{"formula": "a-InGaZnO4 (low density, 5.24 g/cc)", "case": "O atom (neighbours Ga at 1.92 Å (which has 3 O), Zn at 1.93 Å (3 O), Zn at 1.94 Å (4 O), Zn at 2.08 Å (4 O); 2.83 Å from the defect) at an O vacancy (charge 0; the missing O was bonded to 2 Ga and 1 Zn; nearest metals Ga at 1.5 Å, Ga at 1.6 Å, Zn at 1.9 Å, Zn at 3.1 Å and Ga at 3.7 Å)", "xc": "LAK on r²SCAN geometries", "remark": "such values missed their lab check; a learned potential made the glass", "C_Q (e²qQ/h) of ¹⁷O [MHz]": 2.52, "asymmetry parameter η of the electric field gradient tensor": 0.83}